- orthorhombic CuMnZn in #74: PBE volume 14 Å³/atom
- monoclinic CoFeLaO6Sr in #11: r2SCAN+U volume 11 Å³/atom
- orthorhombic AsCsO4Pb in #62: HSEsol volume 18 Å³/atom
- LiMg2Rh in Fm-3m: r2SCAN volume 16 Å³/atom